First-principles data

- attack of OH⁻, accompanied by N(CH3)4⁺, that cleaves the Ge–Si bond of GeH(SiH3)2-SiH3 (a molecular model of SiGe) in water, explicit solvation by 3 extra waters, 1 molar etchant in preassociated form, associative channel, distinct from the lowest channel identified: r²SCAN-D4/SMD//B3LYP-D4 (remark: this method missed its lab check; the vibrations don't confirm a saddle; ωB97M-V's barriers for Ge and SiGe are far above those from measured etch rates) Gibbs energy of activation at 25 °C taken as the largest increase from the reactants or any preceding minimum 119.7 kJ/mol
- aqueous WO2(OH)-OWO2OH + HBr reaction (W–O cleavage, WO3 cluster model), 3 additional explicit water molecules, 1 M preassociated etchant, incoming ligand binds to the metal first: LC-ωPBE-D3(BJ)/SMD//B3LYP-D4 (remark: this method missed its lab check; the metal has fewer neighbors than in many solids, so may react far more easily than its film; the metal may hold too few waters; ωB97M-V's barriers on metals are below measured ones; forms with a further bridge, which can be much lower, were left out) Gibbs energy of activation at 25 °C taken as the largest increase from the reactants or any preceding minimum 57.4 kJ/mol, decadic logarithm of the Eyring–Polanyi rate per bond in s⁻¹ at 25 °C with the pre-formed etchant complex at 1 mol dm⁻³ 2.7